Simulation summary

Q: What does ωB97M-V//ωB97X-D3(BJ) give for the product complex of the gas-phase ligand exchange Pt(CH3)2(cod) + BH3 → PtH(CH3)(cod) + BH2CH3 (singlet; cod: 1,5-cyclooctadiene) (remark: not checked against measurements)?
A: The enthalpy at 298 K with respect to the infinitely separated reactants is -129.3 kJ mol⁻¹.